| crystal | space group | case | method | remark | result |
|---|---|---|---|---|---|
| cubic trinickel aluminide | Pm-3m | randomly distributed O interstitials, concentration of 12.0 per 100 lattice sites, magnetic moments initialized parallel, no lattice vibrations, isotropic average | r²SCAN + Kubo-Greenwood on PBEsol geometries | not checked against measurements; any ferromagnetism of this host is weak, and may not be real; this functional tends to overestimate metals' moments | spin-up residual resistivity (spin parallel to the initial moments) 340 micro-ohm cm; residual resistivity ρ_↓ of the spin channel antiparallel to the initial magnetic moments 270 micro-ohm cm |
| V3Si as a non-crystalline solid | - | melt-quenched, ferromagnetic initial moments, static lattice | PBEsol + Kubo-Greenwood | this method missed its lab check on glasses; a learned potential made the glass | spin-resolved residual resistivity, spin parallel to the initial moments 310 micro-ohm cm; ρ_0 of the antiparallel-spin channel alone, relative to the starting moments 310 micro-ohm cm |